Crystal  Space group  Case  Theory  Result
trigonal CaPb₃I₈ (calcium lead iodide)  P3̄m1  sheet, number of layers: 2  GGA-PBE  VBM depth below vacuum 6.42 eV
monoclinic ZrS₂ (zirconium sulfide)  P2₁/c  (0 0 1) face, film 6.2 angstroms in thickness  GGA-PBEsol  average nearest-neighbor distance 2.424 Å; geometric slab thickness excluding atomic radii 5.577 Å; minimum distance between any two atoms 2.290 Å
TaGe2  -  (0001) film, about 9 Å thick, with Al for the outermost Ge  GGA-PBEsol  N(E) within ~0.2 eV of EF 0.631 states/eV per atom
rhombohedral Ga₂Al₂AsSb₃  R3m  Cd replacing Al (CdAl) (site 1 of 2), 1 out of 8  GGA-PBEsol  a 4.260 Å; unit cell dimension c 42.26 Å; average distance from the impurity site to the 4 nearest atoms 2.730 Å; change in average atomic volume 0.579 %